monoclinic CaHoV2O6 [P21, No. 4] | r2SCAN+U, with HSE06's ε∞ | highest zone-centre phonon wavenumber with the longitudinal-optical (LO) correction: 755 cm^-1 | maximum refractive index n over all polarization directions: 2.40
pyrochlore Lu2V2O7 | r2SCAN+U, with HSE06's ε∞ | highest zone-centre phonon wavenumber with the longitudinal-optical (LO) correction: 766 cm^-1 | maximum refractive index n over all polarization directions: 2.35
triclinic CuHgMn2O6 [P-1, No. 2] | r2SCAN+U, with HSE06's ε∞ | highest zone-centre phonon wavenumber with the longitudinal-optical (LO) correction: 696 cm^-1 | Δn(0): 0.431
triclinic CuV2O6 [P-1, No. 2] | r2SCAN, with HSE06's ε∞ | highest zone-centre phonon wavenumber with the longitudinal-optical (LO) correction: 1017 cm^-1 | maximum refractive index n over all polarization directions: 2.18
trigonal Al4V2O9 [P-3c1, No. 165] | r2SCAN+U, with HSE06's ε∞ | highest zone-centre phonon wavenumber with the longitudinal-optical (LO) correction: 847 cm^-1 | maximum refractive index n over all polarization directions: 1.95
monoclinic Ag2NiMnO4 [P2/c, No. 13] | r2SCAN+U, with HSE06's ε∞ | highest zone-centre phonon wavenumber with the longitudinal-optical (LO) correction: 685 cm^-1 | maximum refractive index n over all polarization directions: 2.70
rhombohedral BaBi3Fe3TiO12 [R3, No. 146] | r2SCAN+U, with HSE06's ε∞ | highest zone-centre phonon wavenumber with the longitudinal-optical (LO) correction: 772 cm^-1 | 1/ε∞ − 1/ε_0: 0.1489
KGdCuO3 [C2/m] | r2SCAN+U, with HSE06's ε∞ | highest zone-centre phonon wavenumber with the longitudinal-optical (LO) correction: 679 cm^-1
rhombohedral Mn2InMo3Se8 [R-3m, No. 166] | r2SCAN, with HSE06's ε∞ | highest zone-centre phonon wavenumber with the longitudinal-optical (LO) correction: 253 cm^-1 | maximum refractive index n over all polarization directions: 2.90
marcasite LiO2 [Pnnm] | r2SCAN, with HSE06's ε∞ | highest zone-centre phonon wavenumber with the longitudinal-optical (LO) correction: 1247 cm^-1 | Δn(0): 0.813
V2SiO4 [Fd-3m] | r2SCAN+U, with HSE06's ε∞ | highest zone-centre phonon wavenumber with the longitudinal-optical (LO) correction: 946 cm^-1 | width of the negative-permittivity region between 770 and 1250 cm⁻¹: 111.4 cm^-1
monoclinic Li4Ni3Mn(PO4)4 [Pm, No. 6] | r2SCAN+U, with HSE06's ε∞ | highest zone-centre phonon wavenumber with the longitudinal-optical (LO) correction: 1176 cm^-1 | Δn(0): 0.133
Gd5C2Cl9 [P21/c] | r2SCAN, with HSE06's ε∞ | highest zone-centre phonon wavenumber with the longitudinal-optical (LO) correction: 1195 cm^-1 | width of the negative-permittivity region between 770 and 1250 cm⁻¹: 0 cm^-1
LuVO3 perovskite | r2SCAN+U, with HSE06's ε∞ | highest zone-centre phonon wavenumber with the longitudinal-optical (LO) correction: 717 cm^-1
orthorhombic SrV2O5 [Pmmn, No. 59] | r2SCAN+U, with HSE06's ε∞ | highest zone-centre phonon wavenumber with the longitudinal-optical (LO) correction: 1015 cm^-1 | maximum refractive index n over all polarization directions: 1.98
monoclinic Ti2VO5 [C2/c, No. 15] | r2SCAN+U, with PBEsol+U's ε∞ | highest zone-centre phonon wavenumber with the longitudinal-optical (LO) correction: 773 cm^-1 | maximum refractive index n over all polarization directions: 3.87
K2TlGdI6 [R3] | r2SCAN+rVV10, with HSE06's ε∞ | highest zone-centre phonon wavenumber with the longitudinal-optical (LO) correction: 154 cm^-1
schafarzikite-type NiSb2O4 | r2SCAN, with HSE06's ε∞ | highest zone-centre phonon wavenumber with the longitudinal-optical (LO) correction: 737 cm^-1
olivine LiMnPO4 | r2SCAN+U, with HSE06's ε∞ | highest zone-centre phonon wavenumber with the longitudinal-optical (LO) correction: 1167 cm^-1 | Δn(0): 0.356
rhombohedral MnReF6 [R-3, No. 148] | r2SCAN+U, with HSE06's ε∞ | highest zone-centre phonon wavenumber with the longitudinal-optical (LO) correction: 638 cm^-1 | Δn(0): 0.13
hexagonal GdInO3 [P63cm, No. 185] | r2SCAN, with HSE06's ε∞ | highest zone-centre phonon wavenumber with the longitudinal-optical (LO) correction: 645 cm^-1 | Δn(0): 0.08
monoclinic Sr2Cu(OH)6 [P21/c, No. 14] | r2SCAN+U, with HSE06's ε∞ | highest zone-centre phonon wavenumber with the longitudinal-optical (LO) correction: 3697 cm^-1 | Δn(0): 0.91
Gd2TiO5 [Pnma] | r2SCAN, with HSE06's ε∞ | highest zone-centre phonon wavenumber with the longitudinal-optical (LO) correction: 881 cm^-1 | maximum refractive index n over all polarization directions: 2.00
monoclinic SrLaMgRuO6 [Pc, No. 7] | r2SCAN, with HSE06's ε∞ | highest zone-centre phonon wavenumber with the longitudinal-optical (LO) correction: 741 cm^-1 | Δn(0): 0.286
monoclinic Ba2Mn(OH)6 [P21/c, No. 14] | r2SCAN+U, with HSE06's ε∞ | highest zone-centre phonon wavenumber with the longitudinal-optical (LO) correction: 3724 cm^-1 | Δn(0): 0.86
monoclinic Li4Fe2Si3O10 [C2/c, No. 15] | r2SCAN+U, with HSE06's ε∞ | highest zone-centre phonon wavenumber with the longitudinal-optical (LO) correction: 1090 cm^-1
orthorhombic ZnFeRhO4 [Imma, No. 74] | r2SCAN+U, with HSE06's ε∞ | highest zone-centre phonon wavenumber with the longitudinal-optical (LO) correction: 653 cm^-1 | maximum refractive index n over all polarization directions: 2.34
monoclinic Li4Ni3Ti5O16 [Cm, No. 8] | r2SCAN+U, with HSE06's ε∞ | highest zone-centre phonon wavenumber with the longitudinal-optical (LO) correction: 807 cm^-1
monoclinic CuMnO2 | r2SCAN, with HSE06's ε∞ | highest zone-centre phonon wavenumber with the longitudinal-optical (LO) correction: 745 cm^-1 | Δn(0): 1.04
triclinic Fe9Ti7O24 [P1, No. 1] | r2SCAN+U, with HSE06's ε∞ | highest zone-centre phonon wavenumber with the longitudinal-optical (LO) correction: 750 cm^-1 | maximum refractive index n over all polarization directions: 2.50
cubic Mg3VO4 [Pm-3m, No. 221] | r2SCAN+U, with HSE06's ε∞ | highest zone-centre phonon wavenumber with the longitudinal-optical (LO) correction: 706 cm^-1 | maximum refractive index n over all polarization directions: 1.87
orthorhombic Rb2VO3 [Cmce, No. 64] | r2SCAN+U, with HSE06's ε∞ | highest zone-centre phonon wavenumber with the longitudinal-optical (LO) correction: 870 cm^-1 | maximum refractive index n over all polarization directions: 1.72